DFT results

At the PET-OMat-S (machine-learned potential) level, the (010) Ca3Mg2In3 surface [Immm] (9.8 Å film) shows a surface energy of 0.56 J/m².
At the hybrid DFT (HSE06) level, the (001) surface of Cs2PdH2 [Pnnm] (10.8 Å film) shows a surface energy of 0.17 J/m².
At the PBEsol+U level, the (10-10) Sn2NiF6 surface [P-3] (10.1 Å film) (remark: doubtful: it includes the strain energy of another functional's geometry) shows a surface energy of 0.44 J/m².
At the DFT (r2SCAN) level, the (010) Ba6NO3F2 surface [C2/m] (5.9 Å film) shows a surface energy of 0.50 J/m².